Calculated properties

Crystal  Case  Method  Remark  Net Cu growth per cycle (200 °C) [atoms/nm²]  Net Cu growth per cycle (300 °C) [atoms/nm²]  Net Cu growth per cycle (400 °C) [atoms/nm²]
thermal ALD of Cu on Cu(111) from Cu(P(CH3)3)(acac), then B2H6  doses: 10 Pa for 2 s then 100 Pa for 10 s, with 5 s purges, acac: acetylacetonate  a mean-field microkinetic model on rev-vdW-DF2 (worse than guessing on published processes)  this model missed its lab check; the model has no sink for the precursor's carbon, so any that stays limits growth; no growth of Cu, with solid B2O3 favoured; that may be false, as this functional puts deposition too far uphill; a gap in growth may be false, as a full layer can jam in the model  0.0068  0.019  0.00